{"compound": "CrB-type TaB", "method": "DFT (PBEsol)", "average DOS within approximately ±0.4 eV of the Fermi level [states/eV per atom]": 0.209}
{"compound": "BaMg2Sb2", "space_group": "I4/mmm", "system": "neutral Sb vacancy, 45 atoms/cell", "method": "TASK", "remark": "doubtful: the moment doesn't fit the electron count, so bands are partly filled on this k-mesh", "total spin magnetic moment of the cell [μB]": 0.745, "largest single-site spin moment (m_max) [μB]": 0.009}
{"compound": "Cd4Zn6Se3STe6", "space_group": "Cm", "method": "PET-MAD-S 1.6+D3(BJ) (machine-learned potential)", "bulk modulus [GPa]": 49}
{"compound": "BaTeO4", "space_group": "P21/c", "system": "(001) surface, 6.8 Å film", "method": "MGGAC", "valence band maximum below the vacuum level [eV]": 5.75}
{"compound": "InTe", "space_group": "Fm-3m", "system": "neutral Te vacancy, 32-atom cell, In-rich", "method": "DFT (PBEsol)", "remark": "doubtful: a reported test of magnetic order or of stability may not show what is said of it", "formation energy E_f [eV]": 0.93}
{"compound": "Fe5Pt2PdNi2(110)", "space_group": "Pmmm", "system": "6.4 Å thin film", "method": "r2SCAN meta-GGA", "average DOS within approximately ±0.2 eV of the Fermi level [states/eV per atom]": 0.693, "electron spin polarization in an energy window around EF [%]": -58.53, "largest single-site spin moment (m_max) [μB]": 3.290}
{"compound": "ScRhPtSn", "space_group": "I-4m2", "system": "(100) surface, 4.2 Å film", "method": "r2SCAN+D3(BJ)", "average DOS within approximately ±0.2 eV of the Fermi level [states/eV per atom]": 0.440}
{"compound": "InGa6P2As5", "space_group": "Imm2", "system": "neutral Ga vacancy (site 5 of 6), 28-atom cell, from the pure elements", "method": "vdW-DF2", "remark": "doubtful: it includes the strain energy of another functional's geometry", "formation energy E_f [eV]": 2.65}
{"compound": "La2Al2Ge", "space_group": "Cmcm", "method": "r2SCAN meta-GGA", "a-axis lattice constant [Å]": 4.164, "b [Å]": 27.00, "lattice parameter c [Å]": 4.608}
{"compound": "NaLiO2", "space_group": "Cmmm", "method": "SCAN+rVV10", "remark": "doubtful: it includes the strain energy of another functional's geometry", "LiO–NaO mixing energy (P42/mnm endmembers as reference) [meV/atom]": 19.94}
{"compound": "Nb2RhCo", "space_group": "P4/mmm", "method": "vdW-DF3-opt1", "average DOS within approximately ±0.4 eV of the Fermi level [states/eV per atom]": 1.022}
{"compound": "Ta2CN", "space_group": "Cmc21", "system": "B substituting for N, 1 in 8", "method": "DFT (PBEsol)", "substitutional energy [eV]": 3.67}
{"compound": "CoNi2Pt2Pd", "space_group": "I-4m2", "method": "PET-OMat-S (machine-learned potential)", "formation energy per atom [eV/atom]": -0.06}
{"compound": "HfO2(101)", "space_group": "P4_2/nmc", "system": "11.7 Å thin film", "method": "HSE06 hybrid DFT", "valence band maximum below the vacuum level [eV]": 7.74}
{"compound": "Pb2CdS3(100)", "space_group": "Immm", "system": "4.0 Å thin film", "method": "r2SCAN meta-GGA", "valence band maximum below the vacuum level [eV]": 5.07}
{"compound": "PuRu2Si2(100)", "space_group": "I4/mmm", "system": "8.2 Å thin film", "method": "DFT (PBEsol)", "average DOS within approximately ±0.2 eV of the Fermi level [states/eV per atom]": 2.221, "electron spin polarization in an energy window around EF [%]": 73.38}
{"compound": "PdCu2(001)", "space_group": "I4/mmm", "system": "4.5 Å thin film", "method": "HSE06 hybrid DFT", "average DOS within approximately ±0.2 eV of the Fermi level [states/eV per atom]": 0.234}
{"compound": "LaRh6Se8", "space_group": "R-3", "system": "neutral Se antisite on the Rh site, relative to the pure elements, supercell of 30 atoms", "method": "r2SCAN meta-GGA", "formation energy E_f [eV]": 1.65}
{"compound": "AgGa2Se4", "space_group": "I-4", "system": "Cd substituting for Ga (site 2 of 2), 1 in 10", "method": "DFT (PBEsol)", "substitutional energy [eV]": 1.01}
{"compound": "LaPdGa", "space_group": "P-62m", "method": "HSE06 hybrid DFT", "calculated VBM–CBM gap [eV]": 0.00}
{"compound": "SrCoNi2(11-20)", "space_group": "R-3m", "system": "4.0 Å thin film", "method": "PBEsol+SOC", "magnetization M [μ_B/atom]": 0.69}
{"compound": "KMnCO3F", "space_group": "P-6c2", "system": "substitutional Au on the Mn site, substituted fraction x = 1/6", "method": "HSE06 hybrid DFT", "remark": "not the ground state", "calculated largest eigenvalue gap in the neighborhood of the Fermi level [eV]": 2.153, "calculated HOMO-LUMO energy gap ΔEHL [eV]": 2.153, "total spin magnetic moment of the cell [μB]": 24, "largest single-site spin moment (m_max) [μB]": 4.431}
{"compound": "Cs5CuAs2(10-10)", "space_group": "R-3m", "system": "8.8 Å thin film", "method": "DFT (PBEsol)", "work function [eV]": 1.52}
{"compound": "pyrite-type ZnO2", "system": "substitutional Ir on the Zn site, substituted fraction x = 1/8", "method": "r2SCAN meta-GGA", "a-axis lattice constant [Å]": 4.887, "⟨d⟩ from the doped site to its 6 NNs [Å]": 2.002, "change in average atomic volume [%]": 0.862}